| Crystal | Space group | Method | Result |
|---|---|---|---|
| orthorhombic RbSr4B3O9 | Ama2, no. 40 | r2SCAN shifted to the HSE06 gap | photon energy hν at the 1 per micron onset of direct absorption 6.94 eV; calculated onset–gap separation (E_onset − E_gap) 0.83 eV; photon energy hν at the 10 per micron onset of direct absorption 7.64 eV; direct absorption coefficient at 589 nm 0.00 per μm; limiting efficiency of a 0.5-micrometre-thick solar cell based on the direct absorption spectrum 0.0 % |
| Ag4Zn3Ga | P4/mmm | r2SCAN meta-GGA | calculated band-gap energy 0.0 eV |
| SrMnO(BO3) | Pnma | r2SCAN+U | stiffness coefficient c11 156 GPa; stiffness coefficient c12 65.2 GPa; stiffness coefficient c13 71.3 GPa; stiffness coefficient c22 213 GPa; stiffness coefficient c23 86.8 GPa; stiffness coefficient c33 239 GPa |
| HoH2 | Fm-3m | r2SCAN meta-GGA | mean atoms-in-molecules (AIM) charge on Ho 1.65 e; mean atoms-in-molecules (AIM) charge on H -0.82 e |
| Ag2AuSbSe4 | I-4 | r2SCAN+rVV10 | position of the reflectivity dip 740 nm; R at the reflectance dip 23 % |
| cubic TiMg6O8 | Fm-3m, no. 225 | r2SCAN meta-GGA | modulus of rigidity (G) 109 GPa; Young's modulus 263 GPa; Poisson coefficient 0.20; theoretical density 3.57 g/cm3; bulk modulus −V(∂P/∂V) 148 GPa; universal anisotropy factor A_U 0.20 |
| orthorhombic Au2PdMg8 | Immm, no. 71 | r2SCAN meta-GGA | DOS at the Fermi level (SOC included) 0.32 per eV per atom |
| triclinic MnMg4N4 | P-1, no. 2 | r2SCAN meta-GGA | average Bader volume per Mg atom 5.2 Å³; average Bader volume per Mn atom 9.2 Å³; average Bader volume per N atom 18.1 Å³ |
| hexagonal Rh3TiGe2 | P63/mmc, no. 194 | r2SCAN meta-GGA | Ti 3d orbital occupancy per atom 2.7; DOS-weighted average of E − E_F over occupied Ti 3d states -2.28 eV; Rh 4d orbital occupancy per atom 8.3; DOS-weighted average of E − E_F over occupied Rh 4d states -3.21 eV; Ge 4s orbital occupancy per atom 1.4; DOS-weighted average of E − E_F over occupied Ge 4s states -9.81 eV |
| Y6SbAs2Se3 | C2/m | r2SCAN+rVV10 | bulk elastic modulus 79 GPa |
| triclinic K3TcO2C4N4 | P-1, no. 2 | HSE06 hybrid DFT | calculated minimum direct energy gap 3.90 eV; calculated SOC-corrected band gap 3.88 eV |
| hexagonal Ag6LaSr2 | P6/mmm, no. 191 | r2SCAN meta-GGA | free-carrier plasma frequency 3.73 eV; RMS Fermi velocity 5.10 ×10⁵ m/s; ρ_0 × λ 19.8 ×10⁻¹⁶ Ω m²; smallest principal plasma frequency 3.15 eV; maximum plasma energy ħω_p 3.98 eV; ρ × λ (best axis) 17.9 ×10⁻¹⁶ Ω m² |
| Hf3N4 | R-3m | r2SCAN meta-GGA | electron effective mass m* 0.64 m_0 |
| orthorhombic GaMnMg14 | Amm2, no. 38 | r2SCAN meta-GGA | net spin moment 0.2 μB/atom |
| tetragonal NaPuWO8Se | I-4, no. 82 | HSE06 hybrid DFT | calculated minimum direct energy gap 2.93 eV |
| tetragonal Sn4Mg3CaSr2 | P-4m2, no. 115 | r2SCAN meta-GGA | volume 30 Å³/atom |
| tetragonal Ag4SeF3 | I4/mmm, no. 139 | r2SCAN meta-GGA | electric field gradient V_zz at Se 6.49 ×10²¹ V/m²; selenium electric field gradient (EFG) asymmetry parameter 0.00 |
| orthorhombic Pd5V | Cmmm, no. 65 | r2SCAN meta-GGA | stiffness coefficient c44 92.9 GPa; stiffness coefficient c55 104 GPa; stiffness coefficient c66 94.5 GPa |
| monoclinic LaVP2O8 | C2, no. 5 | r2SCAN+U shifted to the HSE06 gap | n_b(589 nm) 1.74; refractive index (589 nm, 33° from c) 1.76; index of refraction at 37° to the a-axis for a wavelength of 589 nm 1.82 |
| orthorhombic AlTi6C4 | Cmcm, no. 63 | r2SCAN meta-GGA | Ti 3d orbital occupancy per atom 2.8; DOS-weighted average of E − E_F over occupied Ti 3d states -2.40 eV; Al 3p orbital occupancy per atom 2.5; DOS-weighted average of E − E_F over occupied Al 3p states -2.09 eV; C 2p orbital occupancy per atom 3.4; DOS-weighted average of E − E_F over occupied C 2p states -3.12 eV |
| tetragonal Ga3ZnSr2Ge4 | P-4m2, no. 115 | r2SCAN meta-GGA | perceptual lightness L* 80; CIELAB a* 2; CIELAB b* (+ yellow, − blue) -3; chroma C* 4 |
| hexagonal Mg15Ca | P-6m2, no. 187 | r2SCAN meta-GGA | ε_2 at 0.5 eV excluding the intraband (Drude) term 163; ε_2 at 0.75 eV excluding the intraband (Drude) term 118; ε_2 at 1 eV excluding the intraband (Drude) term 58; ε_2 at 1.25 eV excluding the intraband (Drude) term 28; ε_2 at 1.5 eV excluding the intraband (Drude) term 16; ε_2 at 2 eV excluding the intraband (Drude) term 7.2 |
| hexagonal Pt8SrBaB2 | P6/mmm, no. 191 | r2SCAN meta-GGA | electric field gradient V_zz at Ba 15.2 ×10²¹ V/m²; barium electric field gradient (EFG) asymmetry parameter 0.00; abs(C_Q) for Ba 86.9 MHz; Ba NQR frequency ν_NQR (highest line) 43.4 MHz; electric field gradient V_zz at Sr 8.51 ×10²¹ V/m²; strontium electric field gradient (EFG) asymmetry parameter 0.00 |
| hexagonal Fe2Mg4LiH13 | P63/mmc, no. 194 | r2SCAN meta-GGA | ΔE(VB1–VB2) 0.00 eV |
| monoclinic Ni7Si8 | P2/m, no. 10 | r2SCAN meta-GGA | spectral reflectance R(λ) at 450 nm 47 %; spectral reflectance R(λ) at 550 nm 49 %; spectral reflectance R(λ) at 633 nm 49 %; spectral reflectance R(λ) at 650 nm 49 % |
| hexagonal RuHf6Si2 | P-62m, no. 189 | r2SCAN meta-GGA | free-carrier plasma frequency 3.49 eV; RMS Fermi velocity 2.97 ×10⁵ m/s; ρ_0 × λ 13.4 ×10⁻¹⁶ Ω m²; smallest principal plasma frequency 2.58 eV; maximum plasma energy ħω_p 4.83 eV; ρ × λ (best axis) 7.52 ×10⁻¹⁶ Ω m² |
| orthorhombic PdMg5 | Cmmm, no. 65 | r2SCAN meta-GGA | average Bader volume per Mg atom 10.8 Å³; average Bader volume per Pd atom 60.5 Å³ |
| orthorhombic In5Ag2Ba | Immm, no. 71 | r2SCAN meta-GGA | electric field gradient V_zz at Ba 3.48 ×10²¹ V/m²; barium electric field gradient (EFG) asymmetry parameter 0.42; abs(C_Q) for Ba 19.8 MHz; Ba NQR frequency ν_NQR (highest line) 10.2 MHz; electric field gradient V_zz at Ag 2.32 ×10²¹ V/m²; silver electric field gradient (EFG) asymmetry parameter 0.72 |
| monoclinic GaAg2Se3 | Cc, no. 9 | r2SCAN+rVV10 | free-carrier plasma frequency 2.15 eV; RMS Fermi velocity 2.78 ×10⁵ m/s; ρ_0 × λ 31.9 ×10⁻¹⁶ Ω m²; smallest principal plasma frequency 1.85 eV; maximum plasma energy ħω_p 2.52 eV; ρ × λ (best axis) 22.5 ×10⁻¹⁶ Ω m² |
| tetragonal Pt6CrMg | P4/mmm, no. 123 | r2SCAN meta-GGA | theoretical density 17.3 g/cm3 |
| orthorhombic Ba2PO3N | Pnma, no. 62 | r2SCAN meta-GGA | K/G 1.96; speed of longitudinal sound waves 4.96 km/s; transverse sound velocity 2.73 km/s; average acoustic velocity 3.05 km/s; Debye temperature (Θ_D) 360 K; minimum phonon thermal conductivity 0.91 W m-1 K-1 |
| TiTaIn2 | P4/mmm | r2SCAN meta-GGA | mean atoms-in-molecules (AIM) charge on Ti 0.82 e; mean atoms-in-molecules (AIM) charge on Ta 0.35 e; mean atoms-in-molecules (AIM) charge on In -0.58 e |